- cubic Nb6RuPd [#200], 99Ru Mössbauer spectrum: r²SCAN isomeric shift of ruthenium referred to Ru metal 0.16 mm/s, Ru quadrupole coupling constant 0.00 mm/s
- tetragonal NdRu2P2 [#139], 99Ru Mössbauer spectrum: r²SCAN isomeric shift of ruthenium referred to Ru metal -0.43 mm/s, Ru quadrupole coupling constant 0.18 mm/s, principal EFG component Vzz at the Ru site 2.29 ×10²¹ V/m², Ru quadrupolar asymmetry parameter ηQ 0.00
- monoclinic Na3Sr2RuO6 [#12], 99Ru Mössbauer spectrum: r²SCAN isomeric shift of ruthenium referred to Ru metal -0.03 mm/s, Ru quadrupole coupling constant -0.11 mm/s, principal EFG component Vzz at the Ru site -1.44 ×10²¹ V/m², Ru quadrupolar asymmetry parameter ηQ 0.65
- orthorhombic Ta6Fe5Ru [#65], 99Ru Mössbauer spectrum: r²SCAN isomeric shift of ruthenium referred to Ru metal 0.26 mm/s, Ru quadrupole coupling constant -0.12 mm/s, principal EFG component Vzz at the Ru site -1.49 ×10²¹ V/m², Ru quadrupolar asymmetry parameter ηQ 0.57
- tetragonal Y2TaRuSi2 [#115], 99Ru Mössbauer spectrum: r²SCAN isomeric shift of ruthenium referred to Ru metal -0.24 mm/s, Ru quadrupole coupling constant 0.46 mm/s, principal EFG component Vzz at the Ru site 5.88 ×10²¹ V/m², Ru quadrupolar asymmetry parameter ηQ 0.00
- trigonal LiTl2RuCl6 [#164], 99Ru Mössbauer spectrum: r²SCAN+rVV10 isomeric shift of ruthenium referred to Ru metal -0.63 mm/s, Ru quadrupole coupling constant 1.27 mm/s, principal EFG component Vzz at the Ru site 16.4 ×10²¹ V/m², Ru quadrupolar asymmetry parameter ηQ 0.93
- monoclinic LaRuGa [#12], 99Ru Mössbauer spectrum: r²SCAN isomeric shift of ruthenium referred to Ru metal -0.32 mm/s, Ru quadrupole coupling constant 1.37 mm/s, principal EFG component Vzz at the Ru site 17.7 ×10²¹ V/m², Ru quadrupolar asymmetry parameter ηQ 0.56
- cubic MgHfRuRh [#216], 99Ru Mössbauer spectrum: r²SCAN isomeric shift of ruthenium referred to Ru metal -0.29 mm/s, Ru quadrupole coupling constant 0.00 mm/s
- tetragonal RuRhPd [#129], 99Ru Mössbauer spectrum: r²SCAN isomeric shift of ruthenium referred to Ru metal 0.01 mm/s, Ru quadrupole coupling constant -0.10 mm/s, principal EFG component Vzz at the Ru site -1.32 ×10²¹ V/m², Ru quadrupolar asymmetry parameter ηQ 0.00
- tetragonal MnRuZn2 [#139], 99Ru Mössbauer spectrum: r²SCAN isomeric shift of ruthenium referred to Ru metal -0.39 mm/s, Ru quadrupole coupling constant -0.32 mm/s, principal EFG component Vzz at the Ru site -4.10 ×10²¹ V/m², Ru quadrupolar asymmetry parameter ηQ 0.00
- cubic ScRuPtAl [#216], 99Ru Mössbauer spectrum: r²SCAN isomeric shift of ruthenium referred to Ru metal -0.51 mm/s, Ru quadrupole coupling constant 0.00 mm/s
- Ru3S8 [R-3], 99Ru Mössbauer spectrum: r²SCAN isomeric shift of ruthenium referred to Ru metal -0.43 mm/s, Ru quadrupole coupling constant 0.30 mm/s, principal EFG component Vzz at the Ru site 3.92 ×10²¹ V/m², Ru quadrupolar asymmetry parameter ηQ 0.38
- tetragonal YRu4B4 [#142], 99Ru Mössbauer spectrum: r²SCAN isomeric shift of ruthenium referred to Ru metal -0.22 mm/s, Ru quadrupole coupling constant -0.43 mm/s, principal EFG component Vzz at the Ru site -5.60 ×10²¹ V/m², Ru quadrupolar asymmetry parameter ηQ 0.90
- orthorhombic Y3Ru2Al9 [#71], 99Ru Mössbauer spectrum: r²SCAN isomeric shift of ruthenium referred to Ru metal -0.38 mm/s, Ru quadrupole coupling constant -0.38 mm/s, principal EFG component Vzz at the Ru site -4.84 ×10²¹ V/m², Ru quadrupolar asymmetry parameter ηQ 0.75
- orthorhombic Pd2RuTe6 [#58], 99Ru Mössbauer spectrum: r²SCAN+rVV10 isomeric shift of ruthenium referred to Ru metal -0.53 mm/s, Ru quadrupole coupling constant -0.31 mm/s, principal EFG component Vzz at the Ru site -4.00 ×10²¹ V/m², Ru quadrupolar asymmetry parameter ηQ 0.10
- tetragonal La2RuAuC [#123], 99Ru Mössbauer spectrum: r²SCAN isomeric shift of ruthenium referred to Ru metal 0.03 mm/s, Ru quadrupole coupling constant -2.36 mm/s, principal EFG component Vzz at the Ru site -30.5 ×10²¹ V/m², Ru quadrupolar asymmetry parameter ηQ 0.00
- Ca2LaRuO6 [P21/c], 99Ru Mössbauer spectrum: r²SCAN isomeric shift of ruthenium referred to Ru metal 0.05 mm/s, Ru quadrupole coupling constant -0.21 mm/s, principal EFG component Vzz at the Ru site -2.65 ×10²¹ V/m², Ru quadrupolar asymmetry parameter ηQ 0.70
- tetragonal ordered Ta0.5Nb2.5Ru [#139], 99Ru Mössbauer spectrum: r²SCAN isomeric shift of ruthenium referred to Ru metal 0.05 mm/s, Ru quadrupole coupling constant 0.64 mm/s, principal EFG component Vzz at the Ru site 8.29 ×10²¹ V/m², Ru quadrupolar asymmetry parameter ηQ 0.12
- cubic AgRuF6 [#216], 99Ru Mössbauer spectrum: r²SCAN isomeric shift of ruthenium referred to Ru metal 0.09 mm/s, Ru quadrupole coupling constant -0.01 mm/s, principal EFG component Vzz at the Ru site -0.094 ×10²¹ V/m², Ru quadrupolar asymmetry parameter ηQ 0.00
- tetragonal RuRh2In4 [#139], 99Ru Mössbauer spectrum: r²SCAN isomeric shift of ruthenium referred to Ru metal -0.72 mm/s, Ru quadrupole coupling constant -0.25 mm/s, principal EFG component Vzz at the Ru site -3.19 ×10²¹ V/m², Ru quadrupolar asymmetry parameter ηQ 0.00
- DyRu3B2 [P6/mmm], 99Ru Mössbauer spectrum: r²SCAN isomeric shift of ruthenium referred to Ru metal -0.16 mm/s, Ru quadrupole coupling constant -0.52 mm/s, principal EFG component Vzz at the Ru site -6.75 ×10²¹ V/m², Ru quadrupolar asymmetry parameter ηQ 0.78
- tetragonal CaRu2SiAs [#107], 99Ru Mössbauer spectrum: r²SCAN isomeric shift of ruthenium referred to Ru metal -0.45 mm/s, Ru quadrupole coupling constant 0.35 mm/s, principal EFG component Vzz at the Ru site 4.48 ×10²¹ V/m², Ru quadrupolar asymmetry parameter ηQ 0.74
- triclinic Rb2RuBr2F4 [#2], 99Ru Mössbauer spectrum: r²SCAN isomeric shift of ruthenium referred to Ru metal -0.32 mm/s, Ru quadrupole coupling constant 1.42 mm/s, principal EFG component Vzz at the Ru site 18.4 ×10²¹ V/m², Ru quadrupolar asymmetry parameter ηQ 0.26
- cubic Ba3Ru4Ga4 [#217], 99Ru Mössbauer spectrum: r²SCAN isomeric shift of ruthenium referred to Ru metal -0.28 mm/s, Ru quadrupole coupling constant -0.60 mm/s, principal EFG component Vzz at the Ru site -7.77 ×10²¹ V/m², Ru quadrupolar asymmetry parameter ηQ 0.00
- hexagonal SRO [#194], 99Ru Mössbauer spectrum: r²SCAN isomeric shift of ruthenium referred to Ru metal -0.24 mm/s, Ru quadrupole coupling constant 0.59 mm/s, principal EFG component Vzz at the Ru site 7.57 ×10²¹ V/m², Ru quadrupolar asymmetry parameter ηQ 0.00
- tetragonal SrRu4Sn6 [#121], 99Ru Mössbauer spectrum: r²SCAN isomeric shift of ruthenium referred to Ru metal -0.51 mm/s, Ru quadrupole coupling constant 0.40 mm/s, principal EFG component Vzz at the Ru site 5.19 ×10²¹ V/m², Ru quadrupolar asymmetry parameter ηQ 0.00
- monoclinic Y2Sc3Ru2 [#12], 99Ru Mössbauer spectrum: r²SCAN isomeric shift of ruthenium referred to Ru metal 0.27 mm/s, Ru quadrupole coupling constant 0.43 mm/s, principal EFG component Vzz at the Ru site 5.50 ×10²¹ V/m², Ru quadrupolar asymmetry parameter ηQ 0.18
- trigonal AcGaRuO6 [#163], 99Ru Mössbauer spectrum: r²SCAN isomeric shift of ruthenium referred to Ru metal 0.32 mm/s, Ru quadrupole coupling constant -0.98 mm/s, principal EFG component Vzz at the Ru site -12.7 ×10²¹ V/m², Ru quadrupolar asymmetry parameter ηQ 0.14
- La8RuRh2Ir [P2/m], 99Ru Mössbauer spectrum: r²SCAN isomeric shift of ruthenium referred to Ru metal 0.42 mm/s, Ru quadrupole coupling constant 0.22 mm/s, principal EFG component Vzz at the Ru site 2.79 ×10²¹ V/m², Ru quadrupolar asymmetry parameter ηQ 0.29
- tetragonal LaRuSn3 [#107], 99Ru Mössbauer spectrum: r²SCAN isomeric shift of ruthenium referred to Ru metal -0.50 mm/s, Ru quadrupole coupling constant -0.09 mm/s, principal EFG component Vzz at the Ru site -1.14 ×10²¹ V/m², Ru quadrupolar asymmetry parameter ηQ 0.00
- Cu3RuF8 [P21], 99Ru Mössbauer spectrum: r²SCAN isomeric shift of ruthenium referred to Ru metal -0.73 mm/s, Ru quadrupole coupling constant -1.07 mm/s, principal EFG component Vzz at the Ru site -13.8 ×10²¹ V/m², Ru quadrupolar asymmetry parameter ηQ 0.56
- tetragonal Hf3VRu2 [#123], 99Ru Mössbauer spectrum: r²SCAN isomeric shift of ruthenium referred to Ru metal -0.09 mm/s, Ru quadrupole coupling constant -0.24 mm/s, principal EFG component Vzz at the Ru site -3.12 ×10²¹ V/m², Ru quadrupolar asymmetry parameter ηQ 0.00